Formula & Space group & Case & Functional & Remark & Result \\
\hline
trigonal Nb3TiC2Ge2 & P3m1, #156 & - & r2SCAN & - & unit-cell parameter a 3.198 angstrom; lattice constant c 12.74 angstrom \\
MgYIn & P31m & Cd substituting for Mg, 1 in 9 & PET-OMat-S (machine-learned potential) & - & substitutional energy -0.09 eV \\
tetragonal LaPtBN & P4/nmm, #129 & Y_La, 1 of 8 replaced & HSEsol & - & density of electronic states g(E) within roughly 0.4 eV on either side of the Fermi level 0.214 states/eV per atom \\
HfSi2C3 & Imm2 & (100) surface, 9.6 Å film & r2SCAN & - & E_surf 2.04 J/m² \\
β-U3O8 & - & Hf_U (site 1 of 3), 1 of 12 replaced & MACE-MPA-0 (machine-learned potential) & - & substitutional energy 0.03 eV \\
orthorhombic CrFeIr2 & Pmm2, #25 & C_i^0, cell size N_atoms = 32 & r2SCAN & doubtful & spin polarisation near the Fermi level -5.82 %; net magnetic moment of the simulation cell (spin only) 8.238 Bohr magnetons; highest spin moment of any atom 2.761 Bohr magnetons \\
NiAgCu2 & R-3m & (11-20) surface, 7.9 Å film & EAM (force field) & - & E_surf 1.37 J/m² \\
Ti2In5 & P4/mbm & - & r2SCAN+D3(BJ) & - & density of electronic states g(E) within roughly 0.4 eV on either side of the Fermi level 0.615 states/eV per atom \\
CaC2-III & - & B_C (5-fold site), 1 of 16 replaced & TM & - & net magnetic moment of the simulation cell (spin only) 1 Bohr magnetons; highest spin moment of any atom 0.333 Bohr magnetons \\
Y3Sb2S & P-3m1 & - & PBEsol & - & wavenumber of the lowest-lying optical phonon at the Brillouin zone centre (negative if imaginary) 88.79 cm-1 \\
trigonal Mg5ZnO6 & P-3m1, #164 & Vac_Mg^0 (site 2 of 3), supercell size: 48 atoms, reference: pure elements & SevenNet-l3i5 (machine-learned potential) & - & E_f 7.33 eV \\
tetragonal Cs2NbSeCl5(100) surface & I4mm, #107 & 10.9 Å thick layer & HSE06 & - & theoretical lowest direct bandgap 2.733 eV \\
hexagonal Sr3CoC3N3(0001) surface & P63/m, #176 & 10.7 Å thick layer & N12-SX & - & theoretical band gap 0.72 eV \\
tetragonal Pt5Pd2Zn & I4/mmm, #139 & Al_Pt (next to 8 Pt and 4 Zn), 1 of 25 replaced & r2SCAN & - & density of electronic states g(E) within roughly 0.4 eV on either side of the Fermi level 0.855 states/eV per atom \\
MgGaAlO4 & Cm & neutral O vacancy (site 3 of 6), 28-atom cell & LDA & - & theoretical max. energy gap near E_F 2.322 eV; theoretical HOMO-LUMO gap 2.322 eV \\
Mg3HgSe4 & P-43m & - & PBE0 & - & theoretical band gap 2.93 eV \\